Computed values

Formula & System & Functional & Remark & Activation energy for reaction out of the adsorbed state from the Arrhenius equation at 250 °C [eV] & Base-10 logarithm of the unimolecular rate constant from the adsorbed state in s⁻¹ at 250 °C & log10 of the reverse rate constant in s⁻¹ at 250 °C & lg of the reactive collision probability at the surface at 250 °C \\
\hline
a-HfO₂ with a surface OH coverage of 6.7 per nm² & reaction [C3H7O]* + Hf(NMe2)4 → NMe2* + [C3H7O]Hf(NMe2)3 (Hf(NMe2)4 = tetrakis(dimethylamido)hafnium) at a full inhibitor layer of isopropanol (bound by iPrOH + OH* → C3H7O* + H2O; 5.0 per nm²), A = 1.19 nm², P = 10 Pa & transition-state theory on ωB97M-V//r2SCAN+rVV10 & not checked against measurements; from a constrained structure, not a true saddle; one patch of a glass that a learned potential made; the top may be a constrained point on the way into the layer; with estimated vibrations & 2.53 & -16.8 & -4.4 & -28.8 \\